Calculated properties

Compound; Symmetry; System; Method; Remark; Result
4H-silicon carbide; P63mc; F–Sc defect pair (FC–ScSi), 4H polytype, charge +1, spin 1/2, on the hexagonal site of C and the quasi-cubic site of Si, about Cs symmetry, nucleus: Si with 3 C at 1.85 to 1.86 Å, with the most spin; HSE06; -; "Voronoi atomic spin population ρ 0.434 electrons; s-orbital spin population in the atom's PAW sphere 0.025 electrons; net p-electron spin within the atom's projector augmented-wave sphere 0.175 electrons; d-projected spin magnetization within the atom's PAW sphere 0.007 electrons"
o-hafnia; Pca21; Mg–Ta defect pair (MgHf–TaHf), charge -2, spin 1/2, about C1 symmetry, nucleus: Hf with 7 O at 1.98 to 2.27 Å, 3.88 Å from the atom with the most spin; PBEsol on HSE06 geometries; the electron may be partly the host's own; Voronoi atomic spin population ρ 0.007 electrons